Calculated properties

With r2SCAN, we obtain for cubic Ca2Er6P7 in Fm-3m, no. 225 a cell volume per atom of 24 Å^3/atom.
With r²SCAN+rVV10, we obtain for hexagonal Ba2AuN in P6_3/mmc, no. 194 a modulus of rigidity (G) of 18.1 GPa and an elastic modulus (E) of 47.6 GPa.
Calculations on rhombohedral Nd2Fe14Co3C3 in R-3m, no. 166 with r2SCAN yield a heat of formation of 0.0 eV atom⁻¹.
With r2SCAN, we obtain for Ba2CuO2Cl in R-3m a mass density of 4.48 g/cm^3, a ΔE vs. competing phases of -39 meV atom⁻¹ and a cohesive energy per atom of 4.85 eV atom⁻¹.